Simulation summary

Crystal; Symmetry; Case; Functional; Remark; Result
NbNBr; No. 156; -; SevenNet-l3i5 (machine-learned potential); doubtful: it includes the strain energy of another functional's geometry; formation enthalpy -0.50 eV atom⁻¹
LaSc; No. 51; -; r2SCAN; -; "DOS near EF (about ±0.4 eV) 1.216 states/eV per atom; highest Gamma-point phonon wavenumber of the calculated cell 171.5 cm^-1"
As3SbSe3Te3; -; sheet; PBEsol; -; CBM effective mass 0.10 m_0
Ni2Ge (dinickel germanide); No. 194; (11-20) slab, 4.0 Å film; MACE-MPA-0 (machine-learned potential); -; surface formation energy 1.29 J/m²